According to r²SCAN+rVV10, orthorhombic K2PbSnS4 (space group Pmn21) has an electrons per atom (filled shells, K 3p) of 6.0, a band centre from the valence band top (filled shells, K 3p) of -12.77 eV, an electrons per atom (filled shells, Pb 6s) of 1.9, a band centre from the valence band top (filled shells, Pb 6s) of -6.73 eV, an electrons per atom (filled shells, Pb 6p) of 1.6 and an electrons per atom (filled shells, Sn 5s) of 1.2.

At the DFT (r2SCAN) level, rhombohedral Nb2Cr3Al (space group R-3m) shows an electrons per atom (filled shells, Nb 4d) of 4.2, a band centre from the Fermi level (filled shells, Nb 4d) of -1.98 eV, an electrons per atom (filled shells, Cr 3d) of 5.2, a band centre from the Fermi level (filled shells, Cr 3d) of -1.80 eV, an electrons per atom (filled shells, Al 3p) of 2.3 and a band centre from the Fermi level (filled shells, Al 3p) of -3.02 eV.

At the DFT (r2SCAN) level, Ca3Au2In (space group P4/mmm) shows an electrons per atom (filled shells, Au 5d) of 9.8, a band centre from the Fermi level (filled shells, Au 5d) of -4.66 eV, an electrons per atom (filled shells, In 5s) of 1.5, a band centre from the Fermi level (filled shells, In 5s) of -5.05 eV, an electrons per atom (filled shells, In 5p) of 2.8 and a band centre from the Fermi level (filled shells, In 5p) of -1.40 eV.

According to DFT (r2SCAN), trigonal Ba2(BO3)Cl (space group P-3m1) has an electrons per atom (filled shells, Ba 5p) of 5.9, a band centre from the valence band top (filled shells, Ba 5p) of -11.15 eV, an electrons per atom (filled shells, B 2p) of 1.1, a band centre from the valence band top (filled shells, B 2p) of -3.91 eV, an electrons per atom (filled shells, O 2p) of 5.2 and a band centre from the valence band top (filled shells, O 2p) of -2.29 eV.

According to r²SCAN+U, phosphophyllite (Zn2Fe(PO4)2·4H2O) has an electrons per atom (filled shells, P 3p) of 1.0, a band centre from the valence band top (filled shells, P 3p) of -6.64 eV, an electrons per atom (filled shells, O 2p) of 5.1 and a band centre from the valence band top (filled shells, O 2p) of -4.86 eV.

At the r²SCAN+rVV10 level, triclinic C9H6AuClN3PS3 (space group P-1) shows an electrons per atom (filled shells, Au 5d) of 9.6, a band centre from the valence band top (filled shells, Au 5d) of -2.06 eV, an electrons per atom (filled shells, C 2p) of 2.8, a band centre from the valence band top (filled shells, C 2p) of -4.62 eV, an electrons per atom (filled shells, P 3p) of 2.6 and a band centre from the valence band top (filled shells, P 3p) of -4.96 eV.

According to DFT (r2SCAN), ScMnSi (space group P-62m) has an electrons per atom (filled shells, Sc 3d) of 1.9, a band centre from the Fermi level (filled shells, Sc 3d) of -2.12 eV, an electrons per atom (filled shells, Mn 3d) of 5.7, a band centre from the Fermi level (filled shells, Mn 3d) of -2.94 eV, an electrons per atom (filled shells, Si 3p) of 3.5 and a band centre from the Fermi level (filled shells, Si 3p) of -3.03 eV.

At the r²SCAN+rVV10 level, monoclinic CsRb3In2I6 (space group C2/m) shows an electrons per atom (filled shells, Cs 5p) of 6.0, a band centre from the valence band top (filled shells, Cs 5p) of -7.65 eV, an electrons per atom (filled shells, Rb 4p) of 6.0, a band centre from the valence band top (filled shells, Rb 4p) of -10.32 eV, an electrons per atom (filled shells, In 5s) of 2.0 and a band centre from the valence band top (filled shells, In 5s) of -2.44 eV.